Calculations on C₄H₆N₁₄Ni in P1̄, #2 with HSE06 hybrid DFT yield a calculated band gap Eg of 4.06 eV. Calculations on Ca₃Sr₅Te₈ in R3̄m, #166 with r2SCAN+rVV10 yield a formation energy per atom of -1.99 eV/atom. Calculations on elpasolite Cs2KScCl6 in Fm-3m with r2SCAN+rVV10 yield an average Bader volume per Cs atom of 40.5 Å3, an average Bader volume per K atom of 18.7 Å3, an average Bader volume per Sc atom of 9.4 Å3 and an average Bader volume per Cl atom of 34.2 Å3. With r2SCAN+U, we obtain for MoPbKF₆ in P3̄1c, #163 an E above hull of 41 meV per atom, a calculated density of 4.65 g/cm³ and a ΔHf (incl. SOC) of -2.721 eV/atom. With r2SCAN+rVV10, we obtain for MnSmCsSe₃ in Cmcm, #63 an effective mass of electrons of 2.40 m_0. With r2SCAN meta-GGA, we obtain for tetragonal yttrium niobate in I4₁/a, #88 an n-type DOS effective mass of 9.3 m_0, an effective density of states in the conduction band at 300 K of 7.2e+20 per cm³, a CB1–CB2 separation of 0.00 eV, a hole effective mass mp* of 2.8 m_0, a m*_DOS,h of 5.5 m_0 and an effective density of states for holes at T = 300 K of 3.2e+20 per cm³. With r2SCAN meta-GGA, we obtain for PdNiFe₂N in P4/mmm, #123 an average Bader volume per Fe atom of 9.9 Å3, an average Bader volume per Ni atom of 10.4 Å3, an average Bader volume per Pd atom of 17.6 Å3 and an average Bader volume per N atom of 8.4 Å3. Calculations on C₃H₅Cl₃MnN₂ in C2/c, #15 with r2SCAN+rVV10 yield a nearest-neighbour N–H distance of 1.04 Å, a nearest-neighbour C–H distance of 1.08 Å, a nearest-neighbour H–Cl distance of 2.10 Å and a nearest-neighbour Mn–Cl distance of 2.43 Å. Calculations on the 99Ru Mössbauer effect in Sn₆Ru₃Sr in Cmcm, #63 with r2SCAN meta-GGA yield a mean IS (vs. metallic Ru) of -0.59 mm/s. With r2SCAN meta-GGA, we obtain for Ca₆Sr₂P in Fm3̄m, #225 a magnetization M of 0.13 Bohr magnetons per atom. Calculations on Ca8Ir2Sn in C2 with r2SCAN meta-GGA yield a nearest-neighbour Ca–Ir distance of 2.87 Å and a nearest-neighbour Ca–Sn distance of 3.14 Å. Calculations on MnSe₅ in P2/m, #10 with r2SCAN+rVV10 yield a m* of holes at 15° from the c-axis of 0.64 m_0, a hole effective mass along [010] of 0.96 m_0 and a m* of holes at 15° from the normal to (100) of 1.1 m_0.